Simulation summary

## Ca₂MnVO₆ (P4/mmm)
DFT (PBE) results
remark: doubtful: it includes the strain energy of another functional's geometry
ΔHf: -2.61 eV per atom

## BiNi7O12 (Cm)
PBE+U results
maximum atom-resolved spin moment: 1.450 μB

## NaCl-type LaS
DFT (PBEsol) results
average DOS within approximately ±0.2 eV of the Fermi level: 0.532 states/eV per atom
mean Fermi velocity ⟨vF⟩: 7.450 10⁵ m/s

## V₂SnSiO₈ (Imm2)
MACE-MPA-0 (machine-learned potential) results
lowest Γ-point phonon frequency excluding acoustic modes (imaginary reported as negative): 98.08 1/cm

## NiMn (P4/mmm), -1.5% uniaxial strain along [001]
DFT (r2SCAN) results
theoretical bandgap energy: 0.00 eV
experiment: unstrained NiMn (L1_0, P4/mmm): band gap 0 eV (a metal, no gap)

## Sc₃AlB₂N₆ (Cm), on the lattice of Ga3AlB2N6
DFT (LDA) results
conduction-band effective mass: 1.45 m₀

## Ga₃AlO₆ (Cm), +2% uniaxial strain along [010]
GLLB-SC results
remark: doubtful
hole effective mass (harmonic mean over directions): 1.095 m₀

## ZrW₃C₂ (P6₃/mmc)
DFT (PBE) results
average DOS within approximately ±0.4 eV of the Fermi level: 0.702 states/eV per atom